r2SCAN gives Al3AsSb2 (I-4m2) a wavenumber of the lowest-lying optical phonon at the Brillouin zone centre (negative if imaginary) of 67.02 cm⁻¹, a Tr(κL)/3 at room temperature of 42.01 W m-1 K-1, a κph(300 K) perpendicular to the c axis of 46.43 W m-1 K-1 and a Tr(κL)/3 at room temperature with zero isotopic mass variance of 43.34 W m-1 K-1.